AM05 gives MnCu$_{4}$Si$_{2}$S$_{7}$ [#1] a largest atomic spin magnetic moment of 4.129 Bohr magnetons.
HSE06 hybrid DFT predicts that the (1 1 0) surface plane of caesium hexachlororuthenate(IV) [#225] (14.3 Å film) has a largest atomic spin magnetic moment of 1.552 Bohr magnetons.
r2SCAN meta-GGA predicts that a (1 0 0)-oriented orthorhombic FeLuO$_{3}$ surface (11.0 Å film) has a largest atomic spin magnetic moment of 4.054 Bohr magnetons.
DFT-LDA predicts that Cu$_{2}$MnTeO$_{6}$ [#146] has a largest atomic spin magnetic moment of 2.344 Bohr magnetons.
HSE06 hybrid DFT gives a neutral H vacancy (VH) in CdK$_{2}$AsH [#11] (30-atom cell) (remark: doubtful: the result may have an error that comes from the set-up or the analysis) a largest atomic spin magnetic moment of 0.078 Bohr magnetons.
MS-B86bl gives a (1 0 1)-oriented iron diindium tetraselenide surface [#121] (15.4 Å film) a largest atomic spin magnetic moment of 3.391 Bohr magnetons.
HSE06 hybrid DFT gives Ca substituting for In in In2Ge2O7 [Fd-3m] (1 in 8) (remark: doubtful: the run may have ended in a false, metastable or unconverged electronic or spin state) a largest atomic spin magnetic moment of 0.117 Bohr magnetons.
r²SCAN+rVV10 gives TcCoCl$_{6}$ [#162] a largest atomic spin magnetic moment of 2.539 Bohr magnetons.